Calculated properties

Si vacancy near the interface of a HfO₂/SiO₂ stack on Si(110), 0.6 Å into the Si from interface 4, the lower (110) face of Si against SiO2, at a site bonded to 1 O + 3 Si
functional: hybrid DFT (HSE06)
remark: one site in one model; one charge is only metastable; the defect moves or rebonds away from this site; includes a wider rearrangement of the stack; not converged with the cell's size; this method missed its lab check
transition level above valence band of Si (+1/0): -0.38 eV
transition level below conduction band of Si (+1/0): 1.51 eV
transition level above valence band of amorphous HfO2 (+1/0): 2.20 eV
transition level below conduction band of amorphous HfO2 (+1/0): 3.35 eV
transition level above valence band of amorphous SiO2 (+1/0): 3.21 eV
transition level below conduction band of amorphous SiO2 (+1/0): 4.27 eV

a-In-Ga-O (cation ratio In:Ga = 1:5), O atom (bonded to 3 Ga; 2.71 Å from the defect) at interstitial H (charge +1; as a hydroxyl; nearest metals Ga at 2.4 Å, Ga at 2.6 Å, Ga at 2.7 Å, In at 2.8 Å and In at 2.9 Å)
functional: HSE06 on r2SCAN geometries
remark: such values missed their lab check; a learned potential made the glass
quadrupole coupling C_Q of ¹⁷O: 4.79 MHz

low-cristobalite SiO₂(101) (single-silanol coverage: 4.9 nm⁻²), band of the O-H stretch of weakly hydrogen-bonded OH bonded to Si (2 modes per cell) at the reacting site after the step In-O-H* + HfCl4 → In-O-HfCl3* + HCl (earlier: InMe3 binds at O-H and loses Me as CH4, then H2O replaces the grafted group's Me with OH, releasing CH4 (twice)), 1.6 nm² cell
functional: rev-vdW-DF2
remark: such values missed their lab check in r2SCAN+rVV10; the product may have lower forms
harmonic wavenumber (intensity-weighted mean): 3582 cm-1

Si(100)-(2×1), with one H on each dimer atom, reaction Si-H* + AlCl3 → Si-Cl* + AlHCl2 (ligand's swap with surface hydrogen), 1.18 nm² cell
functional: r2SCAN+rVV10
remark: its k-points omit Γ, so the gap may be too wide
highest occupied level of the slab (before the step, relative to vacuum): -5.25 eV
lowest unoccupied level of the slab (before the step, relative to vacuum): -3.56 eV
highest occupied level of the slab (after the step, with any gaseous product gone, relative to vacuum): -5.45 eV

rearranged form of bare monoclinic HfO2(001), then modified (O replaced by 2 F: 2.8 per nm²), recoil ejection of Hf from the surface, kick along the outward normal to the Hf atom, which has 4 Hf-O and 2 Hf-F bonds to the surface and lies 1.21 Å below the highest atom, 1.06 nm² cell at 0 K, one trajectory after a recoil of 17.24 eV
functional: r2SCAN molecular dynamics
gain in potential energy (at 145.09 fs): 11.37 eV
gain in potential energy (at 188.08 fs): 11.95 eV

a-In-Zn-O (cation ratio In:Zn = 1:5), Zn atom (bonded to 4 O and 1 H; to 4 O without the defect; 1.89 Å from the defect) at an O vacancy with one H 3.5 Å away (charge -1; as H on metal; the missing O was bonded to 1 In and 3 Zn; the metals nearest to the vacant site are In at 1.6 Å, Zn at 1.9 Å, Zn at 2.6 Å, Zn at 2.6 Å and Zn at 3.0 Å)
functional: DFT (r2SCAN)
remark: not checked against measurements; a learned potential made the glass; metals trap two of the electrons, and in HSE06 such forms are almost never as stable as charge +1; includes a lasting rearrangement of the glass; without the cell's charged background, about 0.2 eV higher per unit of positive charge; with the core hole its sign may differ
initial-state Zn 1s binding-energy shift (relative to its element's mean in the defect-free film): 0.16 eV
initial-state Zn 1s binding-energy shift (relative to the same atom without the defect): 0.04 eV

Ta [Im-3m], He migration by the interstitial mechanism, under 1 bar of He, as if the solution stayed dilute and no compound formed
functional: r2SCAN+rVV10 + harmonic transition-state theory on rescaled r2SCAN geometries and vibrations
remark: not checked against measurements; rough, as the barrier is comparable to kT
log10 of the permeability in atoms/(m s) (100 °C): -31.2
log10 of the permeability in atoms/(m s) (400 °C): -10.1
log10 of the permeability in atoms/(m s) (800 °C): -0.3

a-In-Zn-O (cation ratio In:Zn = 2:1), O atom (bonded to 3 In and 1 Zn; 3.98 Å from the defect) at interstitial H (charge -1; as H on metal; nearest metals In at 1.9 Å, In at 2.0 Å, Zn at 2.9 Å, In at 3.1 Å and In at 3.1 Å)
functional: HSE06 on r2SCAN geometries
remark: such values missed their lab check; a learned potential made the glass; usually not the lowest form at this charge
quadrupole coupling C_Q of ¹⁷O: -2.66 MHz

pristine monoclinic ZrO₂(1̄11), S atom (bonded to 2 H, and to Zr of the surface; donating an H bond to O) of intact adsorbed H2S, coverage 0.75 per nm²
functional: r2SCAN+rVV10
remark: at best metastable, as a reacted form is lower
shortest bond length S-H: 1.35 Å
longest bond length S-H: 1.38 Å
bond length S-Zr (to the surface): 2.85 Å
hydrogen-bond length from H to its acceptor (donated to O): 1.84 Å
height above the adsorbate-free surface's top heavy atom: 1.6 Å

rutile germanium oxide, interstitial Mo diffusion, path: the lowest for long-range travel along one line, charge +2
functional: hybrid DFT (HSE06)
remark: a rival form or path lies close; the supercell may bias an open shell's anisotropy; not checked against measurements
slope of the migration barrier with tensile biaxial strain in the (001) plane: -87 meV/%
slope of the migration barrier with tensile strain under uniaxial stress along [100] (minimum over orientations): -66 meV/%
slope of the migration barrier with tensile strain under uniaxial stress along [100] (maximum over orientations): 18 meV/%

a-In-Zn-O (cation ratio In:Zn = 1:2), O atom (bonded to 2 In and 2 Zn at 1.90 to 2.22 Å), defect-free, quenched sample 5
functional: DFT (r2SCAN)
remark: such values missed their lab check; a learned potential made the glass
quadrupole coupling C_Q of ¹⁷O: -3.10 MHz
field-gradient asymmetry η: 0.46

a-Ga-Zn-O (cation ratio Ga:Zn = 5:1), O atom (bonded to 2 Ga and 1 Zn at 1.84 to 1.93 Å), defect-free, quenched sample 4
functional: HSE06 on r2SCAN geometries
remark: such values missed their lab check; a learned potential made the glass
quadrupole coupling C_Q of ¹⁷O: 5.35 MHz

H interstitial near the 4H-SiC(112̄0)/nitrided SiO₂ interface, 1.4 Å into the amorphous SiO2 from interface 1, bonded to 1 N at charge +1, bonded to 1 Si at charge -1
functional: hybrid DFT (HSE06)
remark: one site in one model
net spin moment (charge state -1): 0.00 μB
length of the H atom's shortest bond, to Si (charge state -1): 1.496 Å
intrinsic atomic orbital (IAO) charge of the H atom (charge state -1): -0.24 e

TaI5 adsorbed on Al-terminated Al3Ta(110) precovered with 3.6 CH3CH(CH2)CH3 per nm², 1.4 nm² cell
functional: RPBE//rev-vdW-DF2
remark: a rough estimate, and no saddle
energy to press the molecule through the layer, relative to the gas: 5.34 eV

clean rutile SnO₂(110) surface, ligand transfer O* + CF4 → O-CF3* + F*, which hands F to a top Sn atom (originally bonded to 5 O), 1.29 nm² cell
functional: transition-state theory on HSE06-D3(BJ)//r2SCAN+rVV10
remark: not checked against measurements; sensitive to the slab's thickness
log10 of the rate of crossing the barrier in s⁻¹ (from the gas at 1 Torr, per free site, 150 °C): -19.6
log10 of the rate of crossing the barrier in s⁻¹ (from the gas at 1 Torr, per free site, 250 °C): -15.4
log10 of the rate of crossing the barrier in s⁻¹ (from the gas at 1 Torr, per free site, 350 °C): -12.5
log10 of the rate constant of crossing the barrier in s⁻¹ (from the adsorbed state, 150 °C): -12.6
log10 of the rate constant of crossing the barrier in s⁻¹ (from the adsorbed state, 250 °C): -7.9
log10 of the rate constant of crossing the barrier in s⁻¹ (from the adsorbed state, 350 °C): -4.6

gaseous W(NO), name: nitrosyltungsten
functional: binary-encounter-Bethe (BEB) theory on G0W0 levels//ωB97X-D3(BJ)
remark: not checked against measurements; a ground state's spin is unsure; spin-contaminated
total electron-impact ionization cross section at 10 eV: 1.04 Å²
total electron-impact ionization cross section at 12 eV: 2.23 Å²
total electron-impact ionization cross section at 15 eV: 3.74 Å²
total electron-impact ionization cross section at 20 eV: 5.97 Å²
total electron-impact ionization cross section at 30 eV: 8.60 Å²
total electron-impact ionization cross section at 50 eV: 10.4 Å²

RuO₄* dissociation to RuO₃* + O* on H/Ru(101̄5) with 14.8 H atoms/nm², 1.35 nm² cell
functional: harmonic transition-state theory on RPBE//rev-vdW-DF2
remark: the layer rearranges into a higher form than its reference, and a lower one may exist; the layer has a lower arrangement that the search missed; may be too fast, as any rise to the separated fragments isn't counted; further bonds break past the saddle
log10 of the forward rate constant in s⁻¹ (200 °C): 10.5
log10 of the forward rate constant in s⁻¹ (300 °C): 10.8
log10 of the forward rate constant in s⁻¹ (400 °C): 11.1

cubic gallium(III) phosphide, N-for-P substitution neighboring a vacant Ga site, in its lowest form at each charge
functional: DD-r2SCAN
remark: not checked against measurements
transition level above valence band (-1/-2): 0.81 eV
pressure coefficient of the transition level's height above the valence band (-1/-2): -6 meV/GPa
pressure coefficient of the transition level's depth below the conduction band (-1/-2): -12 meV/GPa

wurtzite gallium(III) nitride, O-for-N substitution neighboring a vacant Ga site, net spin 1 μB at charge -1 and 0 μB at charge -2
functional: hybrid DFT (HSE06)
remark: such values missed their lab check
relaxation energy (charge -1, from the geometry of charge -2): 0.56 eV
Huang Rhys factor (charge -1, from the geometry of charge -2): 13
effective phonon energy (charge -1, along the -1/-2 configuration coordinate): 36 meV
relaxation energy (charge -2, from the geometry of charge -1): 0.66 eV
Huang Rhys factor (charge -2, from the geometry of charge -1): 15
effective phonon energy (charge -2, along the -1/-2 configuration coordinate): 40 meV

RuAl [Pm-3m], Br trapped at a vacancy of Al, Br next to 8 Ru and 6 Al
functional: DFT (r2SCAN)
Bader charge of Br: -0.32 e
Bader volume of Br: 14.2 Å³

anatase (titania), S-for-O substitution neighboring a vacant O site, in the lowest form on its migration path
functional: DFT-PBEsol
remark: a rival form or path lies close; not checked against measurements
lowest principal value of the elastic dipole (positive if it expands the crystal) (charge +2, Fermi level at the valence band top): 9.0 eV
middle principal value of the elastic dipole (positive if it expands the crystal) (charge +2, Fermi level at the valence band top): 13.8 eV
highest principal value of the elastic dipole (positive if it expands the crystal) (charge +2, Fermi level at the valence band top): 16.6 eV

indium gallium zinc oxide [#10], Li-for-Zn substitution neighboring a W-for-In substitution, Ga and Zn ordered in rows, charge 0, spin 1, on the In site with 6 O at a mean 2.19 Å, about C1 symmetry, nucleus: O with 1 W at 1.98 Å, 1 Li at 2.05 Å and 2 In at 2.17 to 2.21 Å, 1.98 Å from the atom with the most spin
functional: PBEsol on HSE06 geometries
remark: sensitive to the k-mesh
isotropic ¹⁷O hyperfine coupling a: -6.75 MHz
axial ¹⁷O hyperfine coupling b (A∥ = a + 2b): -2.75 MHz
quadrupole coupling eQVzz/h of ¹⁷O: 2.22 MHz
net spin on the atom (in its Voronoi cell): 0.048 electrons

4H-carborundum, Sc-for-Si substitution, 4H polytype, charge 0, spin 1/2, on the quasi-cubic site of Si, about Cs symmetry, nucleus: Sc with 4 C at 2.10 to 2.16 Å, part of the defect, 2.16 Å from the atom with the most spin
functional: hybrid DFT (HSE06)
remark: not checked against measurements
quadrupole coupling eQVzz/h of ⁴⁵Sc: -15.3 MHz
field-gradient asymmetry η: 0.63

INT2 for Ge–O cleavage by HCl in the GeO₂ cluster model Ge(OGeH₃)₂(OH)-OGeH₃ in aqueous solution, 3 further explicit waters, etchant at 1 mol/L, its parts already together, associative path; at this point: adduct
functional: B3LYP-D4/C-PCM
Ge-O distance (bond to the leaving group): 1.985 Å
Ge-Cl distance (new bond): 2.358 Å
angle between the new bond and the bond to the leaving group: 177 degrees

gaseous CoFCl(tmeda), name: chlorofluoro(tetramethylethylenediamine)cobalt
functional: ωB97X-D3(BJ)
Co-F distance: 1.836 Å
Co-Cl distance: 2.218 Å
shortest Co-N distance (center to ligand): 2.128 Å
longest Co-N distance (center to ligand): 2.133 Å
Cl-Co-F angle: 136 degrees
smallest Cl-Co-N angle: 108 degrees

cobalt interstitial in amorphous SrTiO₃, charge +2, mean over cells
functional: DFT (r2SCAN)
remark: a learned potential made the glass
Bader charge of Co (at the transition state of migration): 1.19 e
net spin moment (at the transition state of migration): 3 μB
distance from Co to its nearest atom (at the transition state of migration): 1.83 Å
strain energy of the glass (at the transition state of migration): 3.37 eV

shorted metal-ferroelectric-metal structure of Pca2_1 Hf₀.₅Zr₀.₅O₂(001) with Ti-terminated TiN(111) as top and bottom electrodes, 8 cation planes thick, ordered alloy, rock-salt TiN strained to fit the film, abrupt single-domain model, polarization counted from cubic fluorite, with Nb in place of all the outermost cations and 1/2 O added for each outermost cation at its top interface, polarized away from the top interface, planes counted from the interface that the polarization points away from
functional: r2SCAN+rVV10
remark: not checked against measurements; the film became distorted at an interface
mean cation Bader charge in cation plane 7: 2.54 e
mean cation Bader charge in cation plane 8: 1.98 e

HfZrO4 [Pc], Y on Zr's site next to a vacancy of O, polar orthorhombic phase, Hf and Zr in alternate (001) planes, charge 0, spin 1/2, on the O site with 1 Hf and 2 Zr at a mean 2.11 Å, about C1 symmetry, nucleus: Hf with 6 O at 2.03 to 2.20 Å, with the most spin
functional: DD-PBE0 on HSE06 geometries
remark: the isotropic part lacks core polarization
isotropic ¹⁷⁷Hf hyperfine coupling a: 134 MHz
axial ¹⁷⁷Hf hyperfine coupling b (A∥ = a + 2b): 10.4 MHz

the reaction SiH2F2* → SiH2F* + F* on Si/Ti-terminated Ti5Si3(0001)
functional: harmonic transition-state theory on r2SCAN+rVV10//rev-vdW-DF2
remark: the same calculation in rev-vdW-DF2 missed its lab check on barriers; run without spin, with rev-vdW-DF2's change with spin added; the program warned about an electronic state; the barrier may be too low, as DFT didn't follow the whole path
log10 of the forward rate constant in s⁻¹ (200 °C): 9.6
log10 of the forward rate constant in s⁻¹ (300 °C): 10.2
log10 of the forward rate constant in s⁻¹ (400 °C): 10.7
log10 of the backward rate constant in s⁻¹ (300 °C, per site at unit coverages): 1.0
log10 of the reaction probability per collision from the gas (300 °C): 0.0

beta-trisilicon tetranitride, C-for-Si substitution neighboring a Hf-for-Si substitution, in its lowest form at each charge
functional: DD-r2SCAN
remark: not checked against measurements
lowest principal value of the elastic dipole (positive if it expands the crystal) (charge 0): -1.9 eV
middle principal value of the elastic dipole (positive if it expands the crystal) (charge 0): 0.4 eV
highest principal value of the elastic dipole (positive if it expands the crystal) (charge 0): 25.7 eV

clean AlN(101̄0), Zn atom (in C2H5Zn; bonded to C, and to N of the surface) of the adsorbed product of the step ZnEt2 → ZnEt* + Et*, coverage 1.08 per nm²
functional: HSE06 ΔSCF on r2SCAN+rVV10 geometries
remark: its lab check passed, but had no case like this; its calibration, in a metal, may not carry over; the product may have lower forms
core-level Zn 2p3/2 binding energy (from the vacuum level of the adsorbate-free surface, calibrated to one measured line): 1027.53 eV

a-In-Zn-O (cation ratio In:Zn = 1:1), In atom (neighbours O at 2.04, 2.04, 2.10, 2.20 and 2.59 Å; nearest metal Zn at 3.00 Å; 2.74 Å from the defect) at an O vacancy (charge +2; the missing O was bonded to 4 In; nearest metals In at 2.6 Å, In at 2.7 Å, In at 2.7 Å, In at 2.8 Å and Zn at 3.4 Å)
functional: DFT (r2SCAN)
remark: such values missed their lab check, which had only other elements; a learned potential made the glass; includes a lasting rearrangement of the glass
quadrupole coupling C_Q of ¹¹⁵In: 303 MHz
field-gradient asymmetry η: 0.46